Q: What does DFT (r2SCAN) give for LuGe2NbO8 (I-4, tetragonal)?
A: The lowest q = 0 optical phonon frequency ν_opt (minus sign if imaginary) is 146.1 cm-1, the mean phonon thermal conductivity κph at a temperature of 300 K is 7.387 W/mK, the basal-plane (⊥ c) lattice thermal conductivity at T = 300 K is 8.615 W/mK, the lattice thermal conductivity κL along c at 300 K is 4.930 W/mK and the direction-averaged lattice contribution to the thermal conductivity at 300 K with every element isotopically pure is 7.431 W/mK.

Task: estimate the hybrid DFT (HSE06) result for AgBiOSe (P4/nmm, tetragonal) (+3% equibiaxial strain in (110)).
Answer: lowest q = 0 optical phonon frequency ν_opt (minus sign if imaginary) -44.90 cm-1

Task: estimate the DFT (r2SCAN) result for Sr3Mg2Cu2As4 (P-3m1, trigonal).
Answer: lowest q = 0 optical phonon frequency ν_opt (minus sign if imaginary) 55.72 cm-1, mean phonon thermal conductivity κph at a temperature of 300 K 4.308 W/mK, basal-plane (⊥ c) lattice thermal conductivity at T = 300 K 4.730 W/mK, lattice thermal conductivity κL along c at 300 K 3.464 W/mK and direction-averaged lattice contribution to the thermal conductivity at 300 K with every element isotopically pure 4.362 W/mK

Task: estimate the DFT (r2SCAN) result for BaTiO3 (R-3, rhombohedral).
Answer: lowest q = 0 optical phonon frequency ν_opt (minus sign if imaginary) 110.0 cm-1, ε∞ (isotropic average) 4.523, polarization-averaged long-wavelength refractive index 2.127 and double refraction (ne − no) -0.145
Experimentally, BaTiO3 (P4mm) has an electronic permittivity of 5.76 (approximate, square of visible refractive index 2.4) and a size of the birefringence of 0.097 (single crystal, at 450 nm). Experimentally, BaTiO3 (phase not stated) has a refractive index of 2.4 (single crystal, at 589 nm, described as isotropic).

Q: What does DFT (PBEsol) give for Ca2Cu2In (Immm, orthorhombic)?
A: The lowest q = 0 optical phonon frequency ν_opt (minus sign if imaginary) is 87.64 cm-1, the electron-phonon coupling constant λ is 0.255 and the electronic mean free path at T = 300 K is 11.54 nm.

Q: What does HSE12s give for full-Heusler MnCo2Al (+1.6% equibiaxial strain in (001)) (remark: doubtful)?
A: The lowest q = 0 optical phonon frequency ν_opt (minus sign if imaginary) is 165.3 cm-1.

Q: What does PET-OMat-S+D3(BJ) (machine-learned potential) give for O (Cmcm, orthorhombic)?
A: The lowest q = 0 optical phonon frequency ν_opt (minus sign if imaginary) is 67.61 cm-1.

Q: What does DFT (PBEsol) give for RhNi3 (I4/mmm, tetragonal)?
A: The lowest q = 0 optical phonon frequency ν_opt (minus sign if imaginary) is 188.3 cm-1.

Q: What does DFT (PBEsol) give for Rb2Li2Cd2Se3S (C2, monoclinic)?
A: The lowest q = 0 optical phonon frequency ν_opt (minus sign if imaginary) is 48.13 cm-1, the ε∞ (isotropic average) is 5.131 and the polarization-averaged long-wavelength refractive index is 2.265.

Task: estimate the DFT (PBEsol) result for Pb3S2Se (C2/c, monoclinic).
Answer: lowest q = 0 optical phonon frequency ν_opt (minus sign if imaginary) 38.43 cm-1

Q: What does DFT (PBEsol) give for Ta3NbCN3 (Pm, monoclinic)?
A: The lowest q = 0 optical phonon frequency ν_opt (minus sign if imaginary) is 150.2 cm-1, the electron-phonon coupling constant λ is 0.271 and the electronic mean free path at T = 300 K is 7.145 nm.

Task: estimate the DFT (PBEsol) result for GeCu2O4 (Fddd) (+1% biaxial strain in the (110) plane) (remark: doubtful: it relaxed to a cell whose proportions differ from the given one's by over 8%).
Answer: lowest q = 0 optical phonon frequency ν_opt (minus sign if imaginary) 95.52 cm-1

Q: What does DFT (PBEsol) give for MgV2O6 (C2/m, monoclinic)?
A: The lowest q = 0 optical phonon frequency ν_opt (minus sign if imaginary) is 90.34 cm-1, the ε∞ (isotropic average) is 4.098 and the polarization-averaged long-wavelength refractive index is 2.024.

Task: estimate the DFT (PBEsol) result for NbVMo2 (F-43m).
Answer: lowest q = 0 optical phonon frequency ν_opt (minus sign if imaginary) 218.7 cm-1 and electronic mean free path at T = 300 K 11.97 nm

Q: What does hybrid DFT (HSE06) give for Mg2La2Pd (I4/mmm, tetragonal) (+1.5% equibiaxial strain in (001))?
A: The lowest q = 0 optical phonon frequency ν_opt (minus sign if imaginary) is 48.82 cm-1.

Task: estimate the optPBE-vdW result for CaSn2 (P-3m1, trigonal) (ε_[11-20] = +3%, uniaxial).
Answer: lowest q = 0 optical phonon frequency ν_opt (minus sign if imaginary) 122.8 cm-1

Q: What does DFT (PBEsol) give for Ca2CdSe2F2 (P-4m2, tetragonal)?
A: The lowest q = 0 optical phonon frequency ν_opt (minus sign if imaginary) is 60.29 cm-1, the ε∞ (isotropic average) is 5.274 and the polarization-averaged long-wavelength refractive index is 2.296.

Q: What does DFT (PBEsol) give for SrIrFeB2 (I-4m2)?
A: The lowest q = 0 optical phonon frequency ν_opt (minus sign if imaginary) is 98.73 cm-1.

Task: estimate the DFT (PBEsol) result for LaTi2Si4 (I4/mmm, tetragonal).
Answer: lowest q = 0 optical phonon frequency ν_opt (minus sign if imaginary) 94.54 cm-1, ab-plane electron-phonon resistivity at 300 K 44.65 μΩ·cm, phonon-limited resistivity along the c axis at 300 K 44.95 μΩ·cm, electron-phonon coupling constant λ 0.495 and electronic mean free path at T = 300 K 5.183 nm

Q: What does PET-MAD-S 1.6 (machine-learned potential) give for Hf4Al2CN (P-3m1)?
A: The lowest q = 0 optical phonon frequency ν_opt (minus sign if imaginary) is 57.69 cm-1.

Task: estimate the DFT (r2SCAN) result for Cs4Cu3Ag (Pmm2).
Answer: lowest q = 0 optical phonon frequency ν_opt (minus sign if imaginary) 14.49 cm-1

Task: estimate the DFT (r2SCAN) result for RbYS2 (P6_3/mmc, hexagonal) ((10-10) biaxial strain, ε∥ = +2.25%, ε⊥ = 0).
Answer: lowest q = 0 optical phonon frequency ν_opt (minus sign if imaginary) 41.28 cm-1

Q: What does DFT (r2SCAN) give for ScZrBi (I4/mmm, tetragonal)?
A: The lowest q = 0 optical phonon frequency ν_opt (minus sign if imaginary) is 64.75 cm-1.

Q: What does DFT (PBEsol) give for Al4NP2Bi (P-4m2, tetragonal) (constrained to the Al4NP2Sb lattice)?
A: The lowest q = 0 optical phonon frequency ν_opt (minus sign if imaginary) is 26.62 cm-1.